Computed values

TiMoN2 [Pmm2], neutral Mo-on-Ti antisite, 32-atom cell, from the pure elements / LDA (remark: doubtful: it includes the strain energy of another functional's geometry) / formation energy E_f 2.28 eV
HfWO4 [P21, monoclinic], neutral O-site vacancy (VO) (site 4 of 4), relative to the pure elements, supercell of 24 atoms / WC (remark: doubtful: it includes the strain energy of another functional's geometry) / formation energy E_f 5.76 eV
Ta3TiC4 [P4/mmm, tetragonal], neutral Ti-site vacancy (VTi), relative to the pure elements, supercell of 32 atoms / MACE-MPA-0 (machine-learned potential) / formation energy E_f 5.50 eV
ordered Hf0.25Zr0.75O2 [Pmm2, orthorhombic], neutral O-site vacancy (VO) (site 1 of 6), relative to the pure elements, supercell of 24 atoms / PBE (remark: doubtful: it includes the strain energy of another functional's geometry) / formation energy E_f 5.57 eV
HfZr2AlC4 [Pmmm, orthorhombic], neutral Al antisite on the Hf site (AlHf), relative to the pure elements, supercell of 32 atoms / PBEsol / formation energy E_f 3.87 eV
Hf4Ti2SiGeO16 [P-4m2, tetragonal], neutral O-site vacancy (VO) (site 2 of 4), relative to the pure elements, supercell of 24 atoms / PBEsol / formation energy E_f 6.24 eV
Ba2LaCu2TaO8 [P4/mmm, tetragonal], neutral Cu-site vacancy (VCu), relative to the pure elements, supercell of 28 atoms / PBEsol / formation energy E_f 1.58 eV
ZnSiN2 [P3m1, trigonal], neutral interstitial Zn (Zn_i), relative to the pure elements, supercell of 36 atoms / LDA (remark: doubtful: it includes the strain energy of another functional's geometry) / formation energy E_f 4.70 eV
Ca3SnSe4 [Pmmm, orthorhombic], neutral Ca antisite on the Sn site (CaSn), relative to the pure elements, supercell of 32 atoms / PBEsol / formation energy E_f -3.29 eV
TiTaRe2 [Fm-3m, cubic], neutral Ti-site vacancy (VTi), relative to the pure elements, supercell of 32 atoms / PET-OMat-S (machine-learned potential) / formation energy E_f 5.39 eV
W6MoN7 [Cm], neutral N vacancy (site 5 of 7), 42-atom cell, from the pure elements / PBE / formation energy E_f -0.49 eV
Ge4SiC [P3m1, trigonal], neutral Si antisite on the Ge site (SiGe) (site 3 of 4), relative to the pure elements, supercell of 24 atoms / MACE-MPA-0 (machine-learned potential) / formation energy E_f -0.10 eV
hexagonal ZnTiO3, neutral Zn-site vacancy (VZn), relative to the pure elements, supercell of 40 atoms / AM05 (remark: doubtful: it includes the strain energy of another functional's geometry) / formation energy E_f 6.00 eV
Be5Sc [P6/mmm, hexagonal], neutral N interstitial defect (N_i), Sc-rich environment, 36 atoms per supercell / LDA / formation energy E_f -1.02 eV
fcc In, neutral vacancy (VIn), relative to the pure elements, supercell of 27 atoms / PBE / formation energy E_f 0.41 eV; vs experiment: In (I4/mmm): vacancy formation energy 0.46 eV (positron lifetime)
HfSn3O8 [P2/m, monoclinic], neutral O-site vacancy (VO) (site 4 of 4), relative to the pure elements, supercell of 24 atoms / PBEsol (remark: doubtful: it includes the strain energy of another functional's geometry) / formation energy E_f 4.18 eV